Relaxed structures from a DFT study of an O vacancy near the interface of amorphous Al2O3 on amorphous SiO2

They can include metastable forms and reference structures, such as a clean host or a free molecule. Learned potentials proposed many of the starting structures, and made any amorphous part.

A reaction's end (Al52H2O147Si35), relaxed in r2SCAN:
236
Lattice="11 0 0 0 11 0 0 0 24.3453" pbc="T T T"
Si 7.08 7.366 0.148
Al 2.394 8.22 0.108
Al 5.223 1.02 0.227
Al 2.485 3.047 0.227
O 2.872 6.291 0.168
O 4.215 8.557 0.299
Si 8.92 5.135 0.426
O 1.119 1.987 0.526
Al 6.015 4.745 0.59
O 3.983 2.221 0.704
O 2.447 10.083 0.747
Al 1.071 0.191 0.782
Al 10.556 2.825 0.922
O 9.37 1.635 1.149
O 6.064 6.503 1.135
Al 9.789 7.764 1.138
O 8.018 8.309 1.139
O 7.677 4.339 1.194
O 2.629 4.078 1.739
O 9.528 6.055 1.669
O 1.794 7.755 1.735
Al 4.036 9.725 1.736
O 5.093 0.16 1.796
Al 2.362 6.01 1.952
O 5.448 4.13 2.13
Al 4.039 3.142 2.334
O 10.919 3.653 2.449
O 10.418 8.655 2.44
Al 8.485 1.284 2.537
O 0.688 10.837 2.501
Al 7.262 9.155 2.632
O 5.586 8.558 2.664
O 7.453 10.876 2.734
Al 5.383 6.779 2.831
Al 1.311 9.117 2.805
Al 7.13 4.126 3.02
Al 10.303 5.257 3.074
O 7.101 2.292 3.189
O 3.689 6.375 3.167
O 3.074 9.732 3.221
Al 5.864 0.906 3.276
O 1.176 5.564 3.314
O 4.425 2.054 3.673
Al 1.239 3.694 3.682
O 8.79 4.319 3.802
Al 0.374 0.819 3.899
O 9.666 1.399 3.88
O 1.675 1.975 3.931
O 6.405 5.705 3.903
O 8.109 8.416 3.956
Al 10.038 8.219 4.119
O 9.913 6.486 4.285
O 0.851 8.543 4.431
O 2.814 4.025 4.465
Al 3.768 10.225 4.736
O 5.472 10.82 4.675
Al 2.928 5.777 4.76
Al 3.208 2.31 5.041
Al 9.392 2.708 5.089
O 10.998 3.56 5.194
Al 9.006 5.448 5.418
H 9.749 9.217 5.416
O 0.315 10.988 5.468
Al 7.516 8.376 5.622
O 3.02 0.546 5.651
Al 6.107 6.004 5.722
O 3.279 8.831 5.712
O 4.341 5.659 5.796
O 5.822 7.816 5.939
O 8.437 3.839 6.111
O 7.881 6.651 6.06
Al 1.472 8.291 6.052
O 7.85 10.114 6.105
Al 6.362 0.102 6.249
O 1.959 6.573 6.154
Al 9.581 10.778 6.186
O 9.521 1.544 6.475
Al 1.618 0.146 6.643
O 6.537 1.743 6.609
O 3.567 2.945 6.73
O 10.283 5.561 6.684
H 10.82 7.985 6.667
Al 10.994 4.006 6.927
Al 4.513 8.539 6.897
O 6.129 4.655 6.982
Al 7.166 3.233 7.139
O 5.473 9.992 7.233
Al 4.374 4.54 7.27
O 1.606 9.565 7.485
O 1.274 1.515 7.678
O 1.559 4.243 7.651
Al 10.021 6.896 7.781
Al 1.934 5.938 7.851
O 9.959 10.7 7.954
Al 10.509 1.429 8.227
Al 2.525 2.82 8.254
O 10.167 3.201 8.31
O 3.619 5.88 8.347
O 8.87 8.171 8.41
O 0.585 6.821 8.636
O 3.957 8.727 8.59
O 8.824 5.76 8.782
O 7.416 3.357 8.94
O 4.318 3.641 8.997
Al 5.661 9.59 8.975
Al 8.915 9.806 9.037
Al 2.386 9.36 9.089
O 7.278 10.402 9.225
Al 9.036 4.096 9.334
Al 7.841 7.089 9.375
O 6.272 7.918 9.571
O 5.029 0.088 9.737
Al 5.896 3.652 9.852
O 2.003 2.709 9.954
O 2.418 10.826 10.046
O 10.846 1.077 10.075
Al 3.802 5.321 10.157
O 1.905 5.387 10.263
O 5.69 5.286 10.428
Al 0.808 6.783 10.395
O 1.946 8.179 10.404
Al 6.66 0.622 10.487
O 9.567 9.879 10.635
Al 1.584 1.225 10.802
O 8.299 1.206 10.832
O 9.822 4.156 10.883
Si 9.673 0.411 11.078
O 5.945 2.388 11.105
O 7.863 6.801 11.107
O 4.088 6.87 11.146
Al 5.943 6.967 11.209
Al 4.036 10.807 11.162
Al 1.639 3.907 11.335
O 10.415 7.235 11.252
Si 3.01 7.959 11.69
O 3.422 4.091 11.76
O 5.859 10.888 11.94
O 3.732 9.314 11.971
O 3.126 0.974 12.119
O 0.97 2.327 12.182
O 7.619 3.966 12.199
Si 9.118 7.065 12.163
Si 9.201 4.265 12.374
O 10.204 0.576 12.6
Si 6.482 2.933 12.602
O 0.966 4.909 12.641
O 2.077 7.312 12.824
O 6.097 7.757 12.778
O 9.272 5.721 13.05
O 8.66 8.242 13.166
Si 10.786 1.944 13.265
O 9.745 3.144 13.372
O 5.384 3.81 13.406
Si 3.777 3.982 13.357
Si 6.16 0.222 13.497
O 6.945 1.657 13.486
Si 1.697 5.93 13.626
Si 3.297 1.077 13.751
Si 7.154 8.399 13.803
O 3.157 2.657 14.079
O 3.126 5.263 14.117
O 6.968 10.002 14.125
O 4.731 0.488 14.203
O 2.207 0.179 14.524
O 0.146 1.646 14.797
O 0.705 6.364 14.806
O 7.083 7.704 15.26
Si 1.071 0.602 15.602
O 0.257 10.338 16.142
Si 10.966 6.506 16.221
O 10.314 7.978 16.427
O 9.78 5.419 16.45
O 1.756 1.339 16.838
Si 6.861 7.829 16.85
O 5.377 7.283 17.204
O 1.101 6.302 17.342
Si 10.666 9.323 17.252
O 7.069 9.406 17.305
O 8.136 1.185 17.65
O 7.778 6.715 17.586
O 1.692 3.769 17.696
Si 8.813 5.493 17.762
O 3.187 8.339 17.903
O 8.145 3.998 17.954
O 9.422 9.973 18.032
Si 7.936 10.577 18.087
Si 1.823 2.24 18.153
Si 1.843 5.256 18.299
O 3.4 5.708 18.295
Si 4.206 7.129 18.275
O 0.685 8.97 18.44
Si 7.978 2.52 18.633
O 3.252 1.996 18.879
O 9.721 5.995 19.009
Si 2.179 8.983 18.986
O 0.69 1.766 19.234
O 6.498 2.269 19.282
O 2.591 10.499 19.267
O 7.237 10.734 19.555
O 1.107 5.235 19.755
O 4.732 7.303 19.816
Si 3.282 0.775 19.948
O 9.018 2.485 19.902
Si 6.308 0.92 20.186
O 4.788 0.415 20.273
Si 10.654 5.742 20.306
O 2.321 8.078 20.327
Si 0.732 1.4 20.83
Si 3.679 7.543 21.035
O 10.871 0.105 21.246
O 2.316 1.199 21.206
O 9.751 4.727 21.177
Si 9.534 3.158 21.301
O 10.932 6.941 21.316
O 6.648 1.248 21.699
O 0.011 2.58 21.665
O 3.452 6.214 21.913
O 4.271 8.714 21.976
O 9.89 9.025 22.276
O 8.471 2.885 22.49
Si 10.995 7.879 22.618
Si 10.116 10.581 22.602
O 8.693 0.291 22.895
Si 7.664 1.535 22.905
O 1.505 8.313 22.979
O 2.522 4.044 23.194
Si 3.462 5.344 23.273
Si 5.015 9.138 23.315
O 6.428 8.308 23.395
O 5.083 10.707 23.466
O 4.981 4.855 23.602
O 7.989 6.163 23.859
O 10.989 10.666 23.933
O 10.445 7.25 24.008
O 6.742 1.788 24.216
O 10.054 4.174 24.257

A reaction's end (Al52H2O147Si35), relaxed in r2SCAN:
236
Lattice="11 0 0 0 11 0 0 0 24.3453" pbc="T T T"
O 2.854 6.258 0.136
Al 2.378 8.152 0.105
Al 5.232 0.991 0.202
Al 2.469 2.976 0.186
Si 7.099 7.354 0.265
Si 8.898 5.082 0.426
O 4.182 8.57 0.369
O 1.088 1.927 0.494
Al 5.974 4.714 0.581
O 3.95 2.138 0.68
O 2.349 10.09 0.703
Al 0.949 0.15 0.786
Al 10.538 2.764 0.903
O 9.396 1.541 1.184
O 7.646 4.292 1.171
O 6.029 6.456 1.15
Al 9.826 7.674 1.214
O 8.07 8.206 1.305
Al 3.857 9.85 1.644
O 2.619 4.021 1.68
O 9.562 5.95 1.676
O 1.8 7.711 1.748
O 5.094 0.099 1.767
Al 2.375 5.943 1.927
O 5.423 4.009 2.079
Al 3.999 3.069 2.328
O 10.944 3.555 2.435
O 0.627 10.754 2.526
Al 8.473 1.2 2.555
O 10.462 8.497 2.564
Al 1.267 9.035 2.843
O 7.469 10.78 2.778
Al 5.401 6.712 2.874
O 5.778 8.406 2.902
Al 7.391 9.04 2.873
Al 7.099 4.029 2.99
O 7.069 2.204 3.142
Al 10.306 5.116 3.065
O 3.69 6.306 3.138
Al 5.869 0.82 3.247
O 3.055 9.703 3.207
O 1.216 5.482 3.311
O 4.371 1.92 3.634
Al 1.231 3.608 3.694
O 8.777 4.169 3.785
O 6.375 5.539 3.849
Al 0.293 0.716 3.936
O 9.619 1.347 3.929
O 1.584 1.879 4.026
O 8.349 8.479 4.25
O 9.965 6.317 4.273
Al 10.098 8.026 4.262
O 2.854 3.904 4.376
O 0.845 8.529 4.552
Al 2.913 5.671 4.697
Al 3.827 10.197 4.701
O 5.512 10.797 4.688
Al 3.192 2.208 5.032
Al 9.407 2.715 5.064
O 10.987 3.63 5.155
Al 9.052 5.342 5.427
O 0.17 10.841 5.508
O 2.96 0.437 5.635
O 4.314 5.559 5.738
Al 6.099 5.899 5.651
O 3.433 8.79 5.68
O 7.82 6.409 5.918
O 5.838 7.708 5.853
Al 7.629 8.207 5.961
Al 1.771 8.275 6.009
O 1.965 6.54 6.121
O 8.047 10.138 6.114
Al 6.499 0.043 6.204
O 8.499 3.792 6.159
H 9.87 8.064 6.305
Al 9.57 10.965 6.391
O 9.709 1.685 6.545
Al 1.544 0.095 6.636
O 6.69 1.677 6.577
O 3.569 2.861 6.696
O 10.31 5.576 6.715
Al 10.968 3.988 6.936
O 6.099 4.55 6.924
Al 4.669 8.498 6.886
Al 7.191 3.202 7.143
Al 4.361 4.483 7.223
O 5.642 9.938 7.215
O 1.587 9.469 7.419
O 1.582 4.201 7.588
H 7.408 8.013 7.622
O 1.303 1.468 7.702
Al 9.938 6.892 7.816
Al 1.931 5.899 7.851
O 9.987 10.824 8.113
Al 2.56 2.79 8.246
O 3.638 5.863 8.298
Al 10.593 1.526 8.388
O 10.204 3.283 8.411
O 0.6 6.913 8.505
O 3.99 8.781 8.518
O 8.7 5.812 8.702
O 9.257 8.201 8.843
O 7.407 3.357 8.941
O 4.303 3.603 8.954
Al 5.743 9.631 8.981
Al 2.427 9.377 9.052
Al 8.985 4.185 9.341
Al 7.79 7.258 9.27
Al 9.046 9.855 9.252
O 7.373 10.406 9.313
O 5.092 0.148 9.692
O 6.212 8.019 9.699
Al 5.873 3.663 9.829
O 1.988 2.741 9.938
O 2.447 10.873 9.978
O 1.865 5.438 10.136
Al 3.797 5.362 10.125
O 10.886 1.165 10.2
Al 0.776 6.863 10.297
O 5.667 5.298 10.393
O 1.96 8.212 10.364
Al 6.708 0.668 10.503
Al 1.638 1.27 10.845
O 8.32 1.304 10.887
O 9.775 4.256 10.889
O 9.636 10.005 10.857
O 7.869 6.843 11.035
O 5.946 2.427 11.109
O 4.069 6.877 11.139
Al 4.073 10.848 11.102
Si 9.695 0.548 11.223
Al 5.955 6.981 11.213
Al 1.607 3.982 11.278
O 10.455 7.282 11.268
O 3.391 4.153 11.705
Si 3.019 7.997 11.664
O 3.766 9.349 11.889
O 5.856 10.937 11.927
O 3.115 0.985 12.078
Si 9.101 7.144 12.102
O 1.011 2.43 12.219
O 7.624 3.992 12.256
Si 9.189 4.369 12.396
O 0.963 5.043 12.543
Si 6.469 2.97 12.61
O 10.192 0.754 12.742
O 6.084 7.722 12.808
O 2.109 7.421 12.85
O 9.226 5.832 13.044
O 8.63 8.325 13.105
Si 10.842 2.113 13.345
Si 3.751 4.03 13.306
O 9.817 3.325 13.429
O 5.355 3.868 13.368
Si 6.128 0.245 13.496
O 6.896 1.69 13.509
Si 1.688 6.013 13.581
Si 3.27 1.108 13.718
Si 7.146 8.414 13.795
O 3.155 2.691 14.025
O 3.094 5.299 14.073
O 6.912 10.013 14.126
O 4.685 0.494 14.18
O 2.152 0.231 14.474
O 0.693 6.391 14.777
O 0.212 1.816 14.88
O 7.128 7.726 15.262
Si 1.076 0.665 15.612
O 0.225 10.414 16.135
Si 10.973 6.53 16.2
O 9.785 5.448 16.444
O 10.344 8.012 16.408
Si 6.88 7.836 16.847
O 1.836 1.31 16.86
O 5.395 7.284 17.198
Si 10.683 9.357 17.238
O 1.113 6.3 17.313
O 7.078 9.413 17.313
O 8.145 1.185 17.631
O 7.791 6.725 17.597
O 1.694 3.756 17.684
Si 8.829 5.505 17.762
O 3.208 8.335 17.906
O 8.171 4.002 17.954
O 9.437 9.975 18.041
Si 7.952 10.581 18.086
Si 1.849 2.236 18.163
Si 1.851 5.251 18.271
O 3.41 5.7 18.267
Si 4.221 7.118 18.266
O 0.715 8.991 18.412
Si 7.988 2.518 18.616
O 3.269 2.025 18.916
O 9.737 6.003 19.013
Si 2.202 8.993 18.98
O 0.71 1.745 19.235
O 2.604 10.514 19.243
O 6.503 2.272 19.259
O 7.266 10.749 19.56
O 1.122 5.232 19.732
O 4.736 7.273 19.814
Si 3.296 0.774 19.949
O 9.023 2.451 19.888
O 4.802 0.386 20.241
Si 6.31 0.925 20.166
Si 10.671 5.718 20.303
O 2.349 8.111 20.339
Si 0.745 1.364 20.83
Si 3.685 7.504 21.037
O 10.894 0.062 21.25
O 2.329 1.171 21.215
O 9.763 4.688 21.151
Si 9.541 3.122 21.285
O 10.962 6.875 21.357
O 6.601 1.276 21.686
O 0.013 2.539 21.663
O 3.403 6.153 21.87
O 4.33 8.587 22.047
O 9.883 8.968 22.229
O 8.476 2.851 22.475
Si 10.997 7.851 22.63
Si 10.083 10.524 22.568
O 8.657 0.247 22.809
Si 7.653 1.507 22.871
O 1.509 8.299 22.973
O 2.501 3.993 23.167
Si 3.437 5.296 23.237
Si 5.023 9.105 23.379
O 5.021 10.684 23.449
O 4.958 4.825 23.577
O 6.468 8.359 23.554
O 8.003 6.174 23.908
O 10.883 10.591 23.946
O 10.469 7.264 24.049
O 6.761 1.732 24.207
O 10.021 4.11 24.248

A reaction's end (Al52H2O147Si35), relaxed in r2SCAN:
236
Lattice="11 0 0 0 11 0 0 0 24.3453" pbc="T T T"
Si 7.079 7.367 0.148
Al 2.393 8.22 0.108
Al 5.222 1.02 0.227
Al 2.484 3.047 0.227
O 2.871 6.291 0.169
O 4.214 8.557 0.298
Si 8.919 5.136 0.425
O 1.118 1.988 0.526
Al 6.014 4.746 0.589
O 3.982 2.221 0.703
O 2.446 10.083 0.747
Al 1.07 0.192 0.781
Al 10.555 2.825 0.922
O 9.369 1.636 1.148
O 6.064 6.503 1.135
Al 9.788 7.764 1.139
O 8.018 8.309 1.138
O 7.676 4.339 1.193
O 2.628 4.078 1.74
O 9.526 6.055 1.67
O 1.793 7.756 1.735
Al 4.035 9.726 1.735
O 5.092 0.161 1.796
Al 2.361 6.011 1.952
O 5.447 4.131 2.13
Al 4.038 3.142 2.333
O 10.918 3.653 2.448
O 10.417 8.655 2.44
Al 8.484 1.285 2.537
O 0.687 10.837 2.501
Al 7.261 9.155 2.631
O 5.586 8.559 2.664
O 7.452 10.877 2.734
Al 5.382 6.78 2.83
Al 1.311 9.117 2.805
Al 7.129 4.127 3.019
Al 10.302 5.257 3.074
O 7.101 2.293 3.189
O 3.688 6.375 3.168
O 3.074 9.733 3.221
Al 5.863 0.907 3.276
O 1.175 5.565 3.313
O 4.425 2.055 3.673
Al 1.238 3.695 3.681
O 8.789 4.319 3.802
Al 0.373 0.82 3.899
O 9.665 1.4 3.88
O 1.674 1.976 3.93
O 6.405 5.706 3.902
O 8.109 8.417 3.956
Al 10.037 8.22 4.119
O 9.912 6.487 4.285
O 0.85 8.544 4.431
O 2.813 4.026 4.466
Al 3.768 10.226 4.735
O 5.472 10.821 4.675
Al 2.929 5.778 4.76
Al 3.207 2.311 5.041
Al 9.392 2.709 5.089
O 10.998 3.561 5.194
Al 9.006 5.449 5.418
H 9.748 9.215 5.419
O 0.314 10.988 5.468
Al 7.517 8.377 5.622
O 3.019 0.547 5.65
Al 6.107 6.005 5.722
O 3.279 8.832 5.712
O 4.342 5.66 5.796
O 5.822 7.816 5.939
O 8.438 3.84 6.112
O 7.881 6.652 6.06
Al 1.472 8.291 6.052
O 7.85 10.115 6.104
Al 6.362 0.103 6.249
O 1.96 6.573 6.153
Al 9.581 10.779 6.186
O 9.521 1.545 6.476
Al 1.617 0.146 6.642
O 6.537 1.744 6.609
O 3.568 2.946 6.73
O 10.284 5.561 6.684
H 10.823 7.985 6.667
Al 10.993 4.006 6.927
Al 4.513 8.54 6.896
O 6.13 4.656 6.982
Al 7.167 3.234 7.139
O 5.474 9.993 7.233
Al 4.375 4.54 7.27
O 1.606 9.565 7.485
O 1.275 1.515 7.678
O 1.559 4.243 7.651
Al 10.023 6.897 7.781
Al 1.934 5.938 7.85
O 9.96 10.701 7.954
Al 10.509 1.429 8.228
Al 2.525 2.82 8.253
O 10.168 3.202 8.31
O 3.619 5.88 8.347
O 8.871 8.171 8.409
O 0.586 6.821 8.636
O 3.958 8.727 8.59
O 8.826 5.761 8.782
O 7.417 3.358 8.94
O 4.319 3.641 8.997
Al 5.662 9.591 8.975
Al 8.916 9.806 9.037
Al 2.386 9.361 9.089
O 7.279 10.402 9.225
Al 9.037 4.096 9.335
Al 7.842 7.089 9.375
O 6.273 7.918 9.571
O 5.03 0.088 9.737
Al 5.896 3.652 9.852
O 2.004 2.709 9.954
O 2.419 10.826 10.046
O 10.847 1.077 10.075
Al 3.803 5.321 10.157
O 1.905 5.387 10.264
O 5.69 5.286 10.428
Al 0.81 6.783 10.395
O 1.947 8.18 10.404
Al 6.661 0.622 10.487
O 9.568 9.879 10.635
Al 1.585 1.226 10.802
O 8.301 1.206 10.832
O 9.824 4.156 10.883
Si 9.675 0.411 11.078
O 5.947 2.388 11.105
O 7.864 6.801 11.107
O 4.088 6.87 11.145
Al 5.943 6.967 11.209
Al 4.037 10.807 11.162
Al 1.64 3.907 11.336
O 10.416 7.235 11.252
Si 3.011 7.959 11.69
O 3.423 4.091 11.76
O 5.86 10.888 11.94
O 3.733 9.314 11.972
O 3.127 0.974 12.119
O 0.972 2.327 12.182
O 7.62 3.965 12.198
Si 9.119 7.065 12.163
Si 9.202 4.265 12.374
O 10.205 0.576 12.6
Si 6.484 2.933 12.603
O 0.968 4.909 12.642
O 2.078 7.312 12.824
O 6.098 7.757 12.778
O 9.273 5.721 13.05
O 8.661 8.241 13.166
Si 10.787 1.944 13.265
O 9.745 3.144 13.371
O 5.385 3.81 13.407
Si 3.778 3.982 13.358
Si 6.161 0.222 13.498
O 6.946 1.656 13.486
Si 1.698 5.93 13.627
Si 3.297 1.076 13.751
Si 7.155 8.399 13.804
O 3.158 2.656 14.079
O 3.127 5.263 14.117
O 6.969 10.002 14.126
O 4.732 0.487 14.203
O 2.208 0.178 14.524
O 0.147 1.646 14.797
O 0.707 6.363 14.807
O 7.082 7.703 15.261
Si 1.072 0.602 15.602
O 0.257 10.338 16.142
Si 10.967 6.505 16.222
O 9.78 5.419 16.45
O 10.315 7.977 16.427
O 1.759 1.339 16.837
Si 6.86 7.827 16.851
O 5.377 7.281 17.205
O 1.1 6.301 17.343
Si 10.666 9.323 17.252
O 7.067 9.406 17.305
O 8.136 1.185 17.649
O 7.779 6.715 17.587
O 1.688 3.767 17.698
Si 8.813 5.492 17.762
O 3.185 8.334 17.902
O 8.144 3.997 17.953
O 9.421 9.971 18.031
Si 7.935 10.576 18.087
Si 1.822 2.238 18.153
Si 1.842 5.254 18.3
O 3.4 5.705 18.295
Si 4.205 7.125 18.275
O 0.685 8.971 18.44
Si 7.978 2.52 18.632
O 3.25 1.997 18.881
O 9.721 5.992 19.01
Si 2.179 8.981 18.985
O 0.688 1.759 19.233
O 6.498 2.269 19.281
O 2.596 10.497 19.261
O 7.237 10.734 19.555
O 1.107 5.235 19.757
O 4.731 7.301 19.816
Si 3.281 0.773 19.947
O 9.017 2.485 19.901
Si 6.307 0.92 20.186
O 4.788 0.416 20.274
Si 10.654 5.741 20.307
O 2.32 8.08 20.327
Si 0.73 1.395 20.829
Si 3.678 7.543 21.035
O 10.867 0.103 21.246
O 2.314 1.192 21.205
O 9.752 4.726 21.178
Si 9.534 3.157 21.3
O 10.931 6.941 21.316
O 6.648 1.249 21.698
O 0.012 2.578 21.663
O 3.45 6.214 21.914
O 4.271 8.714 21.976
O 9.887 9.023 22.279
O 8.473 2.883 22.491
Si 10.993 7.878 22.619
Si 10.113 10.579 22.604
O 8.689 0.289 22.897
Si 7.663 1.534 22.905
O 1.504 8.313 22.979
O 2.521 4.044 23.195
Si 3.461 5.344 23.273
Si 5.014 9.138 23.315
O 6.427 8.309 23.394
O 5.082 10.708 23.465
O 4.98 4.856 23.602
O 7.989 6.163 23.859
O 10.987 10.666 23.933
O 10.446 7.248 24.009
O 6.74 1.789 24.216
O 10.053 4.175 24.256

A reaction's end (Al52H2O147Si35), relaxed in r2SCAN:
236
Lattice="11 0 0 0 11 0 0 0 24.3453" pbc="T T T"
Al 2.44 8.197 0.133
Al 2.545 3.013 0.243
O 2.905 6.271 0.173
Si 7.132 7.346 0.218
Al 5.271 0.986 0.26
Si 8.961 5.101 0.439
O 4.265 8.525 0.351
O 1.174 1.959 0.542
Al 6.047 4.716 0.612
O 4.029 2.179 0.744
O 2.5 10.069 0.746
Al 1.115 0.162 0.788
Al 10.61 2.8 0.925
O 9.426 1.607 1.146
O 7.715 4.306 1.201
O 6.103 6.465 1.174
Al 9.832 7.728 1.206
O 8.063 8.255 1.246
O 2.687 4.06 1.738
O 9.596 6.004 1.677
O 5.158 0.112 1.825
O 1.846 7.73 1.766
Al 4.05 9.717 1.754
Al 2.424 5.978 1.955
O 5.496 4.079 2.15
Al 4.075 3.111 2.382
O 0.001 3.646 2.441
Al 8.559 1.222 2.538
O 10.477 8.564 2.531
O 0.723 10.782 2.501
O 5.649 8.501 2.761
Al 1.31 9.065 2.848
Al 7.323 9.084 2.774
O 7.537 10.811 2.778
Al 5.437 6.734 2.873
Al 7.179 4.07 3.023
Al 10.373 5.23 3.084
O 7.174 2.239 3.188
O 3.739 6.338 3.17
Al 5.95 0.858 3.293
O 3.107 9.714 3.253
O 1.271 5.531 3.375
O 4.498 1.99 3.695
Al 1.293 3.635 3.695
O 8.846 4.269 3.789
Al 0.43 0.762 3.908
O 9.751 1.398 3.855
O 1.739 1.92 3.935
O 6.442 5.637 3.939
O 8.135 8.305 4.107
O 9.962 6.438 4.288
Al 10.054 8.212 4.252
O 2.905 3.959 4.425
O 0.892 8.537 4.522
Al 2.926 5.723 4.724
H 9.737 9.839 4.684
Al 3.893 10.206 4.731
O 5.591 10.762 4.688
Al 3.272 2.253 5.047
Al 9.432 2.649 5.081
O 0.038 3.516 5.197
Al 9.036 5.358 5.371
O 0.438 0.007 5.503
O 3.13 0.494 5.683
O 3.473 8.768 5.678
O 4.329 5.661 5.794
Al 6.127 5.921 5.752
Al 7.657 8.232 5.81
Al 1.778 8.308 5.979
O 8.441 3.758 6.09
O 7.906 6.463 6.134
O 5.939 7.713 6.112
Al 9.667 10.718 6.12
O 1.944 6.572 6.151
O 7.949 9.983 6.242
Al 6.474 0.003 6.274
H 9.87 8.053 6.269
O 9.567 1.48 6.461
O 6.595 1.653 6.609
Al 1.707 0.14 6.659
O 3.549 2.926 6.729
O 10.283 5.505 6.679
Al 10.987 3.955 6.929
O 6.079 4.557 6.977
Al 4.612 8.475 6.96
Al 7.161 3.168 7.123
Al 4.319 4.537 7.255
O 5.51 9.959 7.254
O 1.65 9.485 7.407
O 1.546 4.234 7.639
O 1.304 1.484 7.7
Al 9.787 6.833 7.694
Al 1.842 5.944 7.862
O 10.015 10.621 7.926
Al 10.515 1.372 8.196
Al 2.516 2.817 8.261
O 10.145 3.154 8.303
O 3.554 5.894 8.33
O 8.74 8.135 8.441
O 0.439 6.932 8.492
O 3.955 8.734 8.604
O 8.734 5.719 8.795
O 7.379 3.32 8.932
O 4.247 3.648 8.991
Al 5.656 9.616 9.004
Al 8.883 9.796 8.994
Al 2.376 9.355 9.065
O 7.264 10.437 9.228
Al 9.003 4.046 9.329
Al 7.757 7.054 9.432
O 6.219 7.943 9.633
O 5.003 0.125 9.714
Al 5.847 3.668 9.816
O 1.934 2.731 9.943
O 2.383 10.843 9.989
O 10.812 1.06 10.058
Al 3.725 5.326 10.13
O 1.763 5.434 10.158
Al 0.672 6.847 10.27
O 5.625 5.302 10.393
O 1.868 8.185 10.353
Al 6.635 0.657 10.477
O 9.522 9.876 10.603
Al 1.541 1.236 10.786
O 8.272 1.221 10.856
O 9.805 4.141 10.874
Si 9.638 0.4 11.065
O 5.902 2.409 11.077
O 3.998 6.858 11.141
Al 3.998 10.824 11.125
O 7.775 6.749 11.151
Al 5.855 6.972 11.233
O 10.314 7.239 11.203
Al 1.518 3.945 11.28
O 3.319 4.147 11.692
Si 2.924 7.966 11.655
O 3.676 9.314 11.893
O 5.811 10.909 11.919
O 3.066 0.975 12.08
O 0.913 2.343 12.167
O 7.585 3.977 12.176
Si 9.051 7.054 12.165
Si 9.17 4.26 12.365
O 10.184 0.556 12.585
Si 6.431 2.961 12.572
O 0.899 4.948 12.602
O 1.997 7.364 12.813
O 6.02 7.77 12.797
O 9.249 5.715 13.048
O 8.596 8.242 13.153
Si 10.742 1.933 13.255
O 5.313 3.861 13.323
Si 3.704 4.019 13.287
O 9.692 3.129 13.362
Si 6.105 0.245 13.478
O 6.872 1.69 13.473
Si 1.63 5.965 13.592
Si 3.241 1.099 13.713
Si 7.096 8.416 13.803
O 3.108 2.685 14.012
O 3.066 5.295 14.06
O 6.913 10.024 14.108
O 4.67 0.506 14.171
O 2.157 0.203 14.492
O 0.09 1.636 14.792
O 0.657 6.375 14.794
O 7.056 7.729 15.264
Si 1.041 0.613 15.597
Si 10.96 6.514 16.23
O 0.266 10.339 16.168
O 9.782 5.424 16.477
O 10.313 7.986 16.454
O 1.746 1.367 16.812
Si 6.859 7.845 16.858
O 5.378 7.302 17.221
O 1.12 6.309 17.324
Si 10.676 9.326 17.283
O 7.082 9.421 17.31
O 7.778 6.727 17.585
O 8.14 1.197 17.661
O 1.714 3.781 17.689
Si 8.816 5.512 17.788
O 3.193 8.35 17.934
O 8.154 4.014 17.991
Si 1.837 2.25 18.138
O 9.433 9.986 18.056
Si 7.947 10.588 18.1
Si 1.85 5.266 18.295
O 3.407 5.72 18.31
Si 4.213 7.139 18.297
O 0.693 8.963 18.472
Si 7.988 2.527 18.652
O 3.271 1.989 18.847
O 9.721 6.039 19.029
Si 2.188 8.989 19.022
O 0.71 1.785 19.228
O 6.513 2.277 19.311
O 2.588 10.511 19.288
O 7.247 10.738 19.567
O 1.101 5.241 19.744
O 4.749 7.301 19.834
Si 3.297 0.791 19.942
O 9.036 2.47 19.912
Si 6.321 0.921 20.206
O 4.799 0.422 20.277
Si 10.658 5.749 20.32
O 2.351 8.094 20.367
Si 0.758 1.427 20.827
Si 3.706 7.529 21.064
O 10.913 0.124 21.245
O 2.344 1.243 21.198
O 9.736 4.727 21.165
Si 9.544 3.157 21.307
O 10.969 6.906 21.367
O 6.663 1.228 21.722
O 0.032 2.602 21.663
O 3.472 6.181 21.915
O 4.331 8.66 22.031
O 9.954 9.026 22.251
O 8.485 2.874 22.497
Si 0.036 7.879 22.646
Si 10.164 10.579 22.596
O 8.736 0.282 22.888
Si 7.696 1.514 22.916
O 1.554 8.292 23.003
O 2.571 4.008 23.208
Si 3.498 5.318 23.281
Si 5.067 9.108 23.367
O 6.494 8.307 23.471
O 5.111 10.68 23.494
O 5.02 4.843 23.619
O 8.038 6.155 23.898
O 0.037 10.657 23.927
O 10.473 7.294 24.047
O 6.787 1.753 24.239
O 10.091 4.142 24.255
